SrMgPt2Zn (I-4m2), (100) surface, 8.3 Å film
functional: HSE
WF: 3.42 eV

Sc2HfPd3Ge3 (Amm2), (010) face, 17.4 Å film
functional: vdW-DF3-opt2
WF: 3.79 eV

ordered InSe0.75S0.25, neutral In-site vacancy (site 3 of 8) in a sheet, 32-atom cell
functional: r²SCAN
remark: doubtful
WF: 5.81 eV

Ti5VRh6 (Immm), (001) face, 6.0 Å film
functional: r²SCAN+D3(BJ)
WF: 4.41 eV

La2ZnIn (P4/mmm), (110) face, 5.3 Å film
functional: GGA-PBEsol
remark: doubtful: the cells may differ in a second way, such as a distortion that only some of them made, so their differences needn't come from the stated change
WF: 3.00 eV

HfZrSeTe3 (Cm), two-dimensional crystal, 2 layers
functional: LDA
remark: doubtful
WF: 5.10 eV

Pd2In (Pnma), (010) surface, 10.4 Å film
functional: MS-B86bl
WF: 4.39 eV

MgZrZn2, (110) thin film, about 12 Å thick, with Li for the outermost Mg
functional: r²SCAN
WF: 4.25 eV